* PdPt5 [C2/m]: r2SCAN meta-GGA electronic DOS in a window of about ±0.2 eV centered on the Fermi energy 1.706 states/eV per atom
* tetragonal Ti5Co intermetallic [P4/mmm, tetragonal]: BEEF-vdW electronic DOS in a window of about ±0.2 eV centered on the Fermi energy 1.318 states/eV per atom, highest spin magnetic moment among all atomic sites 0.000 μ_B
* tetragonal Ru2Ni3Ag intermetallic [P4/mmm, tetragonal], fixed Fe2Ni3Ag cell: WC electronic DOS in a window of about ±0.2 eV centered on the Fermi energy 1.226 states/eV per atom
* orthorhombic LaSrPdAg intermetallic [Amm2, orthorhombic]: HSE06 hybrid DFT electronic DOS in a window of about ±0.2 eV centered on the Fermi energy 0.670 states/eV per atom, mean Fermi speed 4.681 10⁵ m/s
* tetragonal Mg2YAg3 intermetallic [P4/mmm, tetragonal], fixed Mg2YPd3 cell: HSE12s electronic DOS in a window of about ±0.2 eV centered on the Fermi energy 0.382 states/eV per atom
* hexagonal Ta3IrGa5 intermetallic [P-62m, hexagonal]: DFT-LDA electronic DOS in a window of about ±0.2 eV centered on the Fermi energy 0.692 states/eV per atom
* MgSnSbBi [R3m]: DFT-LDA electronic DOS in a window of about ±0.2 eV centered on the Fermi energy 0.241 states/eV per atom, mean Fermi speed 4.025 10⁵ m/s
* TaNb2W3 [P4/mmm]: r2SCAN meta-GGA electronic DOS in a window of about ±0.2 eV centered on the Fermi energy 0.692 states/eV per atom